Computed values

According to Boltzmann equation in PET-MAD, on a structure that the potential relaxed and DFT didn't, LaAsO4 (I41/amd, no. 141) (temperature: 300) has a mean lattice thermal conductivity at 300 K by the Boltzmann equation in a learned potential of 8.65 W/(m K), a lattice thermal conductivity in its best direction at 300 K by the Boltzmann equation in a learned potential of 11.59 W/(m K), a lattice thermal conductivity in its worst direction at 300 K by the Boltzmann equation in a learned potential of 7.18 W/(m K), a ratio of the best direction's lattice thermal conductivity to the worst's at 300 K by the Boltzmann equation in a learned potential of 1.61, a mean lattice thermal conductivity with one isotope of each element at 300 K by the Boltzmann equation in a learned potential of 8.66 W/(m K) and a mean width of the phonons, as a share of their frequency, at 300 K by the Boltzmann equation in a learned potential of 1.41 %.

At the GGA-PBEsol level, Ti4Re3 (I4/mmm, no. 139) shows a shear modulus of 75 GPa and a Young's modulus of 199 GPa.

According to r2SCAN, from the optical spectrum, Mg12GaP3N4 (P4/mmm, no. 123) has a plasma energy of the free electrons of 2.38 eV.

At the r²SCAN level, the Mn3FeSi4(11-23) surface (R3, no. 146) shows a surface energy of 1.90 J/m2.

At the r²SCAN level, the (311) surface of NaInPb2 (P4/mmm) shows a surface energy of 0.31 J/m2.

Measurements on SiC (3C, F-43m) find a superconducting temperature of 1.4 K (heavily boron-doped bulk, effective B concentration above 1e21 cm-3, approximate). According to r²SCAN, zinc-blende SiC (carriers: holes, per-atom: 0.05) has a superconducting temperature with 0.05 holes per atom in r2SCAN of 0.2 K, a superconducting temperature by anisotropic theory with 0.05 holes per atom in r2SCAN of 0.2 K, an electron-phonon coupling λ with 0.05 holes per atom in r2SCAN of 0.29 and a logarithmic mean energy of the phonons that couple with 0.05 holes per atom in r2SCAN of 61.7 meV.

According to r2SCAN+U with the gap of HSE06, with independent particles, CuTaO3 (R-3, no. 148) has a film's extinction coefficient k at 248 nm of 0.77 and a film's refractive index n at 248 nm of 1.64.

At the r²SCAN level, Sr3LaO4 (Pm-3m) shows a net magnetic moment of 0.00 μB/atom.

According to r²SCAN, the BaGeO3(21-30) surface (P63cm, no. 185) has a surface energy of 0.79 J/m2.

At the r²SCAN level, Co15Al13 (R-3, no. 148) shows a volume of 11.4 Å³/atom.

At the r2SCAN+rVV10 level, Ba6Pt2TlBi (Amm2, no. 38) shows a bulk modulus of 26 GPa.

According to r²SCAN, the La14Ti12O45(0001) surface (P-3, no. 147) has an ionization energy of 5.21 eV.

According to r²SCAN, CaLa2C6 (P21/c, no. 14) has a net magnetic moment of 0.00 μB/atom.

According to r2SCAN+rVV10, TiTa2 (P-3m1, no. 164) has a calculated band gap of 0.00 eV.

At the r2SCAN+U level, SrNiO2 (Cmcm, no. 63) shows a calculated band gap of 1.07 eV.

According to r²SCAN, K8TaMo7O24 (P4/mmm, no. 123) (remark: the magnetic order is undecided) has a net magnetic moment of 0.01 μB/atom.